DFT results

Within r²SCAN+rVV10, the reaction H2(g) + Cl* → H* + HCl(g) (exchange with a surface group; the two bonds swap partners) at a surface Si atom that is rebonded to a step on Si(001)-(2×1)-Cl surface with SB steps (rebonded) (4.73 nm² cell) (remark: not checked against measurements) is found to have an activation barrier relative to the adsorbed state of 1.99 eV, a ΔE‡ measured from the infinitely separated reactants of 1.90 eV and a reverse reaction barrier relative to the adsorbed product state of 1.07 eV. The reaction Si-N + H2S → Si-SH + H-N of one molecule with one Si-N bond in amorphous Si3N4 network (mean over 3 typical bonds) was studied in r²SCAN on r²SCAN+rVV10 geometries (remark: barely checked against measurements; a learned potential made the glass; probably about 0.2 eV too low, to judge by coupled cluster on molecules; many such bonds gave no path; at some sites the attacked bond doesn't fully break; at some sites the search may have missed a lower form; at some sites a higher saddle may lie on the way; at some sites it includes the molecule's move from another atom, where it may react more easily), where its activation energy relative to the molecule's lowest-energy state next to the bond equals 0.88 eV. Within ωB97M-V//r²SCAN+rVV10, the reaction BuSH → SBu* + H* (by S-H scission, opening one of the surface's Si-O bonds; BuSH = butanethiol) on a-SiO2 (F coverage: 4.1 nm⁻²) (1.45 nm² cell) (remark: r2SCAN+rVV10 missed its lab check on barriers; an unconfirmed saddle; one patch of a glass that a learned potential made; the slab has a lower form) is found to have an activation energy from the adsorbed state of 1.88 eV and a transition-state level, with the zero of energy at the separated reactants of 1.16 eV. The reaction BH2* → BH* + H* (decomposition of an adsorbed fragment; the group's H moves to a surface Si atom that is three or more bonds from its site, and its B atom bonds to a surface Si atom that is two bonds from its site) at the two atoms of one dimer (Si-BH2 and Si-H) on otherwise clean pseudomorphic Si0.5Ge0.5(001)-2×1 on Si (−2.0% in-plane strain) (2.36 nm² cell) was studied in HSE06-D3(BJ)//r²SCAN+rVV10 (remark: r2SCAN+rVV10 missed its lab check on barriers; a state with two lone dangling bonds may have a lower, spin-polarized form; one random arrangement of the alloy; the surface rearranged as it relaxed), where its E_act equals 2.39 eV and its reverse barrier height E_b,rev equals 2.56 eV.